Relaxed structures from a DFT study of these cases:
- a regular Si-Si bond with added N near the interface of SiO2 on Si(001) (model 2)
- a regular Si-Si bond near the interface of SiO2 on Si(001) (model 2)

They can include metastable forms and reference structures, such as a clean host or a free molecule. Learned potentials proposed many of the starting structures, and made any amorphous part.

A periodic cell (H6NO84Si167, charge -1), relaxed in r2SCAN:
258
Lattice="12.1738 0 0 0 12.1738 0 0.0833 -0.0539 29.9199" pbc="T T T"
H 12.104 8.175 0.052
Si 9.057 6.95 0.206
Si 7.027 10.748 0.535
Si 4.091 5.236 0.658
O 7.835 7.932 0.651
Si 0.919 0.413 0.824
O 8.587 5.573 0.919
O 3.82 6.784 1.044
H 3.512 1.23 1.092
Si 10.049 3.011 1.093
Si 11.147 7.755 1.091
O 2.025 11.419 1.134
Si 4.897 1.756 1.21
Si 0.012 4.098 1.22
Si 10.896 11.646 1.261
Si 7.297 8.838 1.932
O 2.959 9.091 1.872
Si 6.127 0.048 2.205
Si 8.714 4.59 2.227
Si 1.113 2.335 2.303
Si 4.717 3.752 2.365
Si 3.512 7.64 2.403
Si 2.491 10.556 2.446
Si 9.896 1.15 2.478
Si 12.033 6.066 2.463
Si 10.97 9.654 2.462
Si 6.718 4.268 3.53
Si 5.562 7.99 3.491
Si 7.904 0.659 3.632
Si 9.007 9.184 3.615
Si 4.33 11.488 3.605
Si 2.938 3 3.679
Si 1.772 6.671 3.702
Si 10.248 5.457 3.818
Si 0.614 10.218 3.821
Si 11.62 1.811 3.873
Si 6.102 6.12 4.892
Si 3.652 1.153 4.969
Si 7.281 2.473 4.988
Si 2.365 4.831 5.048
Si 9.609 7.345 5.042
Si 4.909 9.701 5.004
Si 8.462 10.989 5.012
Si 0.019 12.101 5.12
Si 10.942 3.652 5.157
Si 1.191 8.423 5.162
Si 5.458 1.82 6.346
Si 4.262 5.469 6.306
Si 1.862 0.557 6.407
Si 9.083 3.029 6.426
Si 7.827 6.698 6.404
Si 11.47 7.881 6.428
Si 3.071 9.084 6.393
Si 6.672 10.347 6.395
Si 10.306 11.535 6.395
Si 0.589 4.263 6.483
Si 6.062 -0.004 7.729
Si 4.846 3.646 7.715
Si 3.644 7.262 7.738
Si 9.714 1.186 7.759
Si 1.219 2.389 7.767
Si 8.466 4.866 7.767
Si 12.109 6.082 7.813
Si 7.247 8.525 7.768
Si 10.901 9.723 7.773
Si 2.44 10.91 7.757
Si 7.894 0.562 9.095
Si 11.559 1.77 9.123
Si 3.03 3.027 9.119
Si 6.65 4.236 9.123
Si 1.796 6.709 9.117
Si 5.426 7.908 9.124
Si 9.079 9.114 9.126
Si 0.581 10.327 9.104
Si 4.244 11.562 9.098
Si 10.288 5.452 9.155
Si 7.259 2.361 10.444
Si 3.624 1.18 10.486
Si 10.918 3.593 10.47
Si 2.396 4.868 10.456
Si 6.052 6.088 10.47
Si 9.692 7.308 10.488
Si 1.174 8.531 10.497
Si 4.814 9.753 10.469
Si 8.504 10.94 10.497
Si 12.164 12.121 10.516
Si 5.456 1.755 11.838
Si 9.082 2.932 11.794
Si 0.565 4.261 11.811
Si 4.222 5.479 11.816
Si 7.867 6.714 11.833
Si 6.642 10.361 11.803
Si 1.825 0.545 11.891
Si 11.506 7.929 11.859
Si 2.988 9.185 11.851
Si 10.346 11.491 11.894
Si 1.219 2.435 13.141
Si 4.867 3.619 13.126
Si 8.459 4.793 13.052
Si 3.587 7.334 13.132
Si 9.704 1.14 13.226
Si 12.052 6.071 13.165
Si 7.275 8.596 13.167
Si 10.932 9.694 13.345
Si 6.016 12.106 13.255
Si 2.397 10.918 13.376
Si 1.73 6.748 14.433
Si 11.581 1.841 14.489
Si 3.077 3.002 14.477
Si 6.687 4.232 14.468
Si 10.172 5.435 14.46
Si 5.433 7.952 14.454
Si 7.855 0.504 14.594
Si 9.036 9.144 14.656
Si 0.569 10.303 14.809
Si 4.27 11.465 14.761
Si 2.533 4.945 15.648
Si 6.198 6.155 15.72
Si 7.395 2.447 15.817
Si 10.954 3.675 15.82
Si 9.194 7.095 15.835
Si 12.149 0.144 16.007
Si 3.68 1.258 15.958
Si 1.203 8.351 16.099
Si 4.919 9.537 16.139
Si 8.499 10.972 16.142
O 7.66 6.638 16.34
Si 0.679 4.447 16.977
Si 4.173 5.999 17.009
N 10.212 7.277 17.083
Si 10.104 0.278 17.232
Si 5.593 1.97 17.184
Si 9.343 2.599 17.171
Si 1.822 0.835 17.343
Si 3.265 8.228 17.307
Si 11.774 7.263 17.517
Si 6.828 9.913 17.559
O 0.34 5.821 17.803
O 5.354 3.304 18.089
O 6.097 0.82 18.213
H 2.197 11.84 18.181
Si 1.517 2.917 18.494
O 9.095 3.317 18.651
Si 4.294 4.378 18.681
O 3.03 8.514 18.922
O 2.936 3.55 19.032
O 11.761 7.91 19.022
O 10.248 10.082 18.995
Si 6.059 11.583 18.993
Si 7.42 8.385 19.419
Si 10.589 11.618 19.355
O 6.41 7.087 19.509
O 4.557 11.418 19.599
O 8.98 7.942 19.671
Si 10.46 8.626 19.656
O 0.526 2.877 19.78
O 12.135 11.783 19.87
O 4.908 4.955 20.065
Si 8.929 3.144 20.251
O 7.072 11.655 20.262
Si 3.013 8.345 20.533
O 7.955 1.899 20.559
Si 5.463 6.365 20.627
H 7.044 9.207 20.593
O 9.669 12.072 20.62
O 2.387 0.07 20.829
O 10.357 2.816 20.927
Si 8.173 0.367 21.027
O 8.29 4.44 20.991
O 4.184 7.303 20.987
Si 3.712 11.308 20.966
O 1.554 7.936 21.091
Si 0.811 -0.023 21.207
Si 11.941 2.756 21.186
O 11.051 8.863 21.161
O 3.328 9.77 21.217
O 0.24 1.353 21.839
O 11.718 6.48 21.85
Si 0.097 8.001 21.803
O 6.358 5.97 21.931
O 0.124 3.925 22.225
O 4.611 11.762 22.227
Si 7.38 4.764 22.302
O 0.71 11.01 22.326
H 8.013 0.223 22.477
O 6.608 3.402 22.751
Si 12.024 5.338 22.929
O 0.228 8.668 23.295
O 8.275 5.203 23.587
Si 0.095 10.254 23.597
O 1.18 5.79 23.712
Si 4.631 0.029 23.772
O 4.979 1.597 23.79
O 10.746 10.779 23.797
O 10.846 5.304 24.024
Si 6.144 2.649 24.105
O 3.179 11.934 24.434
Si 9.459 4.785 24.615
O 5.741 11.414 24.628
O 9.592 3.172 24.741
O 7.364 1.851 24.829
O 8.235 10.645 24.776
O 5.614 6.368 24.949
O 6.344 8.89 24.948
O 0.97 10.591 24.929
O 3.259 5.194 25.009
Si 9.755 11.103 25.029
O 5.544 3.76 25.104
Si 1.674 5.392 25.178
O 9.692 0.541 25.259
Si 6.753 10.401 25.346
Si 8.862 1.919 25.448
Si 4.767 5.103 25.497
Si 2.418 11.018 25.517
O 0.993 3.966 25.591
Si 6.063 7.612 25.874
O 3.322 9.725 25.886
O 9.22 5.452 26.077
O 1.31 6.6 26.203
O 10.33 10.176 26.223
O 2.926 2.474 26.591
O 7.395 7.247 26.715
O 0.47 1.548 26.808
Si 1.381 2.913 26.766
O 4.875 7.922 26.926
O 2.207 11.783 26.927
O 8.774 2.243 27.028
O 6.69 10.541 26.98
O 4.746 5.176 27.116
H 3.63 2.679 27.216
Si 8.291 6.025 27.27
Si 3.744 9.006 27.282
O 12.038 8.496 27.491
Si 1.112 7.425 27.585
Si 11.152 9.872 27.567
Si 0.925 0.236 27.679
O 7.316 4.821 27.771
O 12.04 11.201 27.85
O 2.444 8.295 27.926
O 5.441 2.926 28.08
O 1.1 3.701 28.134
Si 5.779 4.519 28.155
O 5.515 0.3 28.254
O 4.429 10.06 28.319
Si 5.845 10.873 28.352
O 9.285 0.152 28.488
Si 8.878 1.721 28.536
O 9.162 6.596 28.518
O 0.934 6.284 28.741
O 10.023 9.789 28.755
Si 5.866 1.678 29.039
O 1.257 0.765 29.178
O 7.46 1.82 29.301
Si 1.302 4.783 29.295
O 9.88 2.648 29.4
O 5.486 5.131 29.614
Si 9.397 11.092 29.576
O 2.88 4.689 29.728

A periodic cell (H6NO84Si167, charge -1), relaxed in r2SCAN:
258
Lattice="12.1738 0 0 0 12.1738 0 0.0833 -0.0539 29.9199" pbc="T T T"
H 12.127 8.193 0.057
Si 9.07 6.958 0.202
Si 7.014 10.752 0.538
Si 4.115 5.264 0.672
O 7.856 7.939 0.67
Si 0.94 0.407 0.798
O 8.613 5.581 0.922
H 3.523 1.244 1.134
Si 10.059 3.018 1.09
O 3.886 6.816 1.068
Si 11.167 7.765 1.09
O 2.049 11.428 1.148
Si 4.91 1.771 1.227
Si 0.024 4.106 1.218
Si 10.908 11.649 1.249
Si 7.319 8.853 1.944
O 2.994 9.112 1.895
Si 6.146 0.063 2.217
Si 8.738 4.604 2.234
Si 1.137 2.34 2.287
Si 4.74 3.772 2.376
Si 3.55 7.663 2.425
Si 9.924 1.157 2.478
Si 12.059 6.078 2.463
Si 10.998 9.666 2.466
Si 2.517 10.575 2.464
Si 6.743 4.289 3.541
Si 5.595 8.017 3.521
Si 7.932 0.674 3.638
Si 9.036 9.204 3.625
Si 4.355 11.511 3.626
Si 2.957 3.016 3.682
Si 1.801 6.687 3.708
Si 10.278 5.473 3.823
Si 0.639 10.234 3.834
Si 11.652 1.822 3.87
Si 6.136 6.141 4.91
Si 3.681 1.18 4.986
Si 7.314 2.493 4.997
Si 9.645 7.365 5.05
Si 4.947 9.732 5.032
Si 8.497 11.01 5.025
Si 2.396 4.849 5.058
Si 0.052 12.121 5.133
Si 10.979 3.667 5.157
Si 1.228 8.442 5.175
Si 4.295 5.493 6.32
Si 1.895 0.58 6.427
Si 5.492 1.849 6.362
Si 9.121 3.049 6.431
Si 7.866 6.721 6.416
Si 11.507 7.903 6.442
Si 3.108 9.107 6.415
Si 6.714 10.382 6.421
Si 10.341 11.558 6.413
Si 0.62 4.284 6.493
Si 4.887 3.677 7.734
Si 6.109 0.038 7.758
Si 9.751 1.213 7.775
Si 1.252 2.415 7.786
Si 8.514 4.889 7.774
Si 12.148 6.104 7.828
Si 3.687 7.286 7.76
Si 7.291 8.55 7.783
Si 10.943 9.745 7.79
Si 2.485 10.936 7.782
Si 7.94 0.612 9.136
Si 11.59 1.799 9.144
Si 3.065 3.061 9.133
Si 6.702 4.265 9.136
Si 1.836 6.733 9.136
Si 5.476 7.932 9.145
Si 9.12 9.14 9.145
Si 0.623 10.349 9.127
Si 4.295 11.593 9.125
Si 10.328 5.48 9.172
Si 3.673 1.223 10.501
Si 7.32 2.423 10.495
Si 10.957 3.626 10.493
Si 2.438 4.898 10.483
Si 6.121 6.113 10.488
Si 9.736 7.335 10.513
Si 1.221 8.552 10.523
Si 4.873 9.778 10.492
Si 8.543 10.969 10.515
Si 12.201 12.147 10.531
Si 0.598 4.291 11.837
Si 4.291 5.497 11.818
Si 6.697 10.386 11.843
Si 1.868 0.586 11.891
Si 5.503 1.803 11.862
Si 9.14 3.015 11.867
Si 7.924 6.747 11.878
Si 11.548 7.956 11.887
Si 3.046 9.208 11.867
Si 10.379 11.522 11.91
Si 3.692 7.352 13.127
Si 9.738 1.173 13.239
Si 1.262 2.465 13.157
Si 4.933 3.665 13.165
Si 8.547 4.886 13.177
Si 12.099 6.103 13.205
Si 7.343 8.622 13.221
Si 6.046 12.144 13.267
Si 10.965 9.724 13.367
Si 2.442 10.961 13.362
Si 1.833 6.745 14.384
Si 11.619 1.85 14.495
Si 3.126 3.031 14.489
Si 6.746 4.284 14.541
Si 5.503 7.977 14.504
Si 7.883 0.539 14.598
Si 10.267 5.538 14.632
Si 9.093 9.178 14.731
Si 0.615 10.354 14.782
Si 4.292 11.502 14.764
Si 2.59 4.968 15.664
Si 6.28 6.207 15.816
Si 7.426 2.458 15.851
Si 11.001 3.662 15.852
Si 12.167 0.158 16.022
Si 3.698 1.286 15.971
Si 1.307 8.384 15.973
Si 9.276 7.217 16.079
Si 4.925 9.586 16.145
Si 8.498 11.019 16.155
O 7.738 6.691 16.483
Si 0.721 4.46 16.977
Si 4.213 6.031 17.044
Si 10.116 0.283 17.24
Si 5.605 1.989 17.206
Si 9.373 2.601 17.201
Si 3.292 8.25 17.318
Si 1.832 0.86 17.352
Si 11.952 7.383 17.44
N 10.261 7.543 17.407
Si 6.807 9.963 17.561
O 0.309 5.863 17.719
O 5.38 3.355 18.062
H 2.217 11.867 18.186
O 6.042 0.863 18.285
Si 1.528 2.936 18.519
O 9.105 3.326 18.67
Si 4.306 4.387 18.7
O 12.059 8.195 18.831
O 10.13 10.012 18.833
O 3.022 8.505 18.923
O 2.964 3.533 19.038
Si 6.023 11.598 19.017
Si 10.395 8.426 19.182
Si 10.541 11.487 19.306
Si 7.329 8.381 19.399
O 6.258 7.129 19.501
O 8.841 7.858 19.511
O 4.518 11.357 19.587
O 0.542 2.906 19.808
O 12.095 11.649 19.803
O 4.9 4.926 20.101
Si 8.928 3.135 20.27
O 7.011 11.66 20.302
Si 2.931 8.307 20.536
O 7.991 1.859 20.559
H 7.004 9.212 20.581
O 9.64 11.964 20.578
Si 5.392 6.365 20.652
O 2.333 -0.001 20.791
O 10.858 8.539 20.825
O 10.362 2.841 20.943
Si 8.179 0.322 21.025
O 8.248 4.413 21.002
O 4.075 7.241 21.019
O 1.463 7.902 21.047
Si 3.665 11.253 20.952
Si 0.752 12.051 21.139
Si 11.941 2.712 21.202
O 3.281 9.721 21.231
Si 12.098 7.882 21.6
O 11.728 6.301 21.731
O 0.178 1.254 21.762
O 6.331 5.982 21.931
O 4.568 11.744 22.198
O 0.154 3.8 22.318
Si 7.333 4.758 22.304
O 0.635 10.915 22.256
H 8.055 0.193 22.48
O 6.547 3.4 22.753
Si 12.017 5.265 22.91
O 12.117 8.582 23.098
Si 12.166 10.142 23.5
O 8.229 5.189 23.593
Si 4.572 -0.002 23.747
O 1.143 5.775 23.709
O 4.928 1.568 23.786
O 10.694 10.774 23.777
O 10.813 5.279 23.982
Si 6.086 2.632 24.101
O 3.107 11.867 24.37
Si 9.431 4.779 24.6
O 5.679 11.389 24.617
O 9.55 3.165 24.741
O 7.315 1.849 24.831
O 0.943 10.388 24.811
O 8.186 10.646 24.764
O 3.222 5.217 25.034
O 5.598 6.351 24.962
O 6.309 8.878 24.951
Si 9.71 11.095 25.012
O 5.471 3.736 25.101
Si 1.634 5.403 25.181
O 9.646 0.533 25.253
Si 6.707 10.395 25.337
Si 8.817 1.913 25.445
Si 2.344 10.923 25.43
Si 4.733 5.097 25.505
O 0.966 3.978 25.622
Si 6.042 7.601 25.882
O 3.298 9.682 25.856
O 9.213 5.461 26.064
O 1.259 6.623 26.187
O 10.284 10.166 26.209
O 2.9 2.413 26.564
O 7.38 7.248 26.718
O 0.434 1.56 26.823
Si 1.374 2.905 26.77
O 2.091 11.717 26.816
O 4.857 7.912 26.94
O 8.742 2.236 27.028
O 6.655 10.547 26.972
H 3.626 2.669 27.143
O 4.727 5.165 27.125
Si 8.285 6.027 27.262
Si 3.718 8.998 27.269
O 12.002 8.504 27.496
Si 0.886 0.216 27.644
Si 1.078 7.433 27.577
Si 11.103 9.871 27.557
O 7.31 4.819 27.758
O 11.969 11.214 27.844
O 2.414 8.297 27.921
O 5.437 2.925 28.083
O 1.167 3.685 28.157
Si 5.776 4.517 28.153
O 5.496 0.303 28.27
O 4.393 10.071 28.297
Si 5.815 10.873 28.346
O 9.273 0.158 28.498
Si 8.865 1.726 28.539
O 9.153 6.598 28.514
O 0.909 6.28 28.724
O 9.981 9.785 28.752
Si 5.858 1.681 29.048
O 1.291 0.708 29.141
O 7.451 1.822 29.314
Si 1.313 4.796 29.298
O 9.87 2.656 29.399
O 5.498 5.133 29.614
Si 9.381 11.095 29.58
O 2.882 4.75 29.763

A periodic cell (H6NO84Si167, net moment 1 μB), relaxed in r2SCAN:
258
Lattice="12.1738 0 0 0 12.1738 0 0.0833 -0.0539 29.9199" pbc="T T T"
H 12.132 8.189 0.065
Si 9.076 6.959 0.219
Si 7.026 10.752 0.552
Si 4.121 5.264 0.685
O 7.86 7.939 0.683
Si 0.949 0.408 0.812
O 8.618 5.579 0.932
H 3.534 1.244 1.138
Si 10.067 3.015 1.095
O 3.893 6.816 1.082
Si 11.175 7.763 1.102
Si 4.92 1.77 1.234
Si 0.03 4.104 1.227
O 2.058 11.428 1.158
Si 10.919 11.646 1.259
O 3 9.111 1.907
Si 7.325 8.851 1.958
Si 6.154 0.062 2.227
Si 8.744 4.6 2.241
Si 1.145 2.34 2.297
Si 4.748 3.77 2.384
Si 3.557 7.663 2.438
Si 9.931 1.155 2.482
Si 12.067 6.075 2.473
Si 11.006 9.663 2.476
Si 2.524 10.575 2.474
Si 6.75 4.288 3.548
Si 5.601 8.018 3.534
Si 7.941 0.672 3.643
Si 9.043 9.201 3.634
Si 4.362 11.51 3.636
Si 2.965 3.016 3.691
Si 1.808 6.684 3.72
Si 10.284 5.47 3.83
Si 0.645 10.231 3.844
Si 11.656 1.821 3.875
Si 6.142 6.139 4.918
Si 3.687 1.179 4.994
Si 7.324 2.491 4.998
Si 4.953 9.735 5.044
Si 8.502 11.008 5.03
Si 2.404 4.847 5.069
Si 9.65 7.361 5.057
Si 0.053 12.12 5.136
Si 10.984 3.665 5.163
Si 1.234 8.438 5.185
Si 4.305 5.49 6.33
Si 1.893 0.581 6.428
Si 5.506 1.845 6.361
Si 9.126 3.048 6.437
Si 7.871 6.718 6.424
Si 11.51 7.898 6.449
Si 3.115 9.104 6.424
Si 6.722 10.384 6.432
Si 10.342 11.557 6.417
Si 0.624 4.281 6.5
Si 4.911 3.67 7.734
Si 6.122 0.044 7.768
Si 9.751 1.212 7.779
Si 1.252 2.412 7.791
Si 8.52 4.886 7.783
Si 12.151 6.099 7.836
Si 3.695 7.283 7.772
Si 7.293 8.547 7.788
Si 10.941 9.743 7.792
Si 2.481 10.937 7.779
Si 11.584 1.798 9.149
Si 3.089 3.042 9.113
Si 1.84 6.726 9.141
Si 9.118 9.14 9.148
Si 0.62 10.348 9.124
Si 4.294 11.594 9.111
Si 7.947 0.631 9.156
Si 6.716 4.263 9.152
Si 10.332 5.474 9.183
Si 5.486 7.927 9.159
Si 3.686 1.214 10.499
Si 7.346 2.444 10.537
Si 10.949 3.618 10.508
Si 2.479 4.874 10.451
Si 6.145 6.111 10.509
Si 9.732 7.332 10.513
Si 1.21 8.55 10.519
Si 4.852 9.783 10.478
Si 8.531 10.969 10.512
Si 12.196 12.144 10.53
Si 0.654 4.228 11.778
Si 4.303 5.49 11.816
Si 6.657 10.422 11.822
Si 1.877 0.561 11.879
Si 5.505 1.815 11.871
Si 9.149 3.074 11.946
Si 7.938 6.778 11.912
Si 11.542 7.936 11.885
Si 3.031 9.205 11.859
Si 10.365 11.518 11.902
Si 0.036 6.048 13.102
Si 3.69 7.351 13.106
Si 9.738 1.166 13.247
Si 1.292 2.429 13.152
Si 4.946 3.675 13.181
Si 7.287 8.667 13.195
Si 6.031 -0.013 13.277
Si 8.597 5.012 13.326
Si 10.95 9.718 13.358
Si 2.422 10.941 13.365
Si 1.858 6.72 14.374
Si 11.673 1.718 14.476
Si 3.133 3.023 14.504
Si 5.464 7.982 14.493
Si 7.866 0.578 14.611
Si 6.741 4.317 14.582
Si 10.561 5.335 14.607
Si 9.009 9.329 14.681
Si 0.595 10.302 14.791
Si 4.264 11.509 14.761
Si 8.852 7.187 15.548
Si 2.552 4.943 15.688
Si 6.142 6.205 15.843
Si 7.415 2.485 15.878
Si 11.098 3.47 15.857
N 10.391 6.531 15.908
Si 3.687 1.281 15.987
Si 1.224 8.322 15.977
Si 12.173 0.08 16.058
Si 4.846 9.579 16.124
Si 8.439 11.072 16.195
O 7.596 6.756 16.541
Si 0.712 4.41 17.03
Si 11.636 7.103 16.968
Si 4.125 6.015 17.093
Si 5.589 2 17.221
Si 9.372 2.604 17.21
Si 10.106 0.282 17.267
Si 3.218 8.235 17.318
Si 1.826 0.843 17.377
Si 6.721 9.981 17.55
O 0.159 5.824 17.71
O 5.359 3.37 18.074
O 10.918 7.995 18.091
H 2.239 11.869 18.225
O 6.021 0.88 18.309
Si 1.522 2.908 18.579
O 9.166 3.368 18.672
Si 4.277 4.367 18.747
O 3.026 8.55 18.926
Si 6.014 11.618 19.038
O 2.96 3.485 19.109
O 9.932 10.142 19.133
Si 7.19 8.397 19.358
Si 10.184 8.58 19.383
Si 10.495 11.631 19.405
O 6.221 7.078 19.458
O 8.735 7.88 19.518
O 4.525 11.366 19.637
O 12.071 11.678 19.844
O 0.519 2.873 19.852
O 4.875 4.908 20.147
Si 8.93 3.188 20.268
O 7.067 11.679 20.276
O 7.923 1.953 20.515
Si 2.982 8.32 20.532
H 6.86 9.19 20.566
O 9.655 0.012 20.68
Si 5.399 6.344 20.664
O 11.12 8.496 20.677
O 2.329 0.019 20.822
Si 8.131 0.44 21.044
O 10.338 2.857 20.984
O 8.272 4.476 21.003
O 4.12 7.272 21.029
O 1.514 7.822 20.971
Si 3.659 11.268 20.993
Si 0.751 12.068 21.178
Si 11.915 2.702 21.251
O 3.247 9.733 21.254
Si 12.216 7.813 21.635
O 0.155 1.249 21.82
O 11.735 6.28 21.767
O 6.353 5.999 21.934
O 4.573 11.737 22.233
Si 7.358 4.776 22.321
O 0.641 10.9 22.259
O 0.147 3.786 22.361
H 7.942 0.328 22.492
O 6.582 3.41 22.757
Si 12.024 5.245 22.963
O 12.171 8.572 23.078
Si 12.193 10.135 23.519
O 8.25 5.209 23.607
O 1.158 5.78 23.726
Si 4.589 0.009 23.781
O 4.952 1.577 23.786
O 10.703 10.723 23.78
O 10.821 5.295 24.022
Si 6.114 2.638 24.107
O 3.121 11.88 24.397
Si 9.437 4.779 24.63
O 5.697 11.399 24.643
O 9.564 3.165 24.737
O 7.339 1.844 24.829
O 0.97 10.38 24.817
O 8.2 10.645 24.77
O 3.245 5.207 25.026
O 5.609 6.358 24.967
O 6.321 8.882 24.964
Si 9.726 11.085 25.02
O 5.506 3.745 25.104
O 9.676 0.528 25.228
Si 1.661 5.403 25.2
Si 8.843 1.905 25.444
Si 6.724 10.396 25.358
Si 4.753 5.098 25.513
Si 2.366 10.925 25.455
O 0.982 3.981 25.629
Si 6.054 7.603 25.895
O 3.317 9.683 25.872
O 9.218 5.449 26.09
O 1.292 6.629 26.198
O 10.303 10.166 26.218
O 2.918 2.425 26.561
O 7.393 7.246 26.725
O 0.45 1.559 26.828
Si 1.39 2.905 26.779
O 2.1 11.714 26.837
O 8.772 2.222 27.025
O 4.87 7.91 26.953
O 6.678 10.545 26.99
O 4.736 5.165 27.13
H 3.638 2.651 27.16
Si 8.289 6.026 27.285
Si 3.735 8.998 27.289
O 12.019 8.505 27.5
Si 1.095 7.435 27.592
Si 11.117 9.87 27.573
Si 0.893 0.219 27.661
O 7.313 4.817 27.773
O 2.428 8.301 27.938
O 11.978 11.216 27.855
O 5.436 2.924 28.092
O 1.18 3.686 28.163
Si 5.778 4.516 28.166
O 5.509 0.302 28.276
O 4.411 10.071 28.311
Si 5.832 10.874 28.364
O 9.282 0.153 28.506
Si 8.879 1.722 28.542
O 9.159 6.6 28.53
O 0.919 6.278 28.731
O 9.991 9.781 28.761
Si 5.867 1.682 29.054
O 1.298 0.714 29.155
O 7.462 1.829 29.307
Si 1.322 4.794 29.309
O 9.883 2.653 29.402
O 5.501 5.135 29.624
Si 9.391 11.091 29.591
O 2.889 4.749 29.774
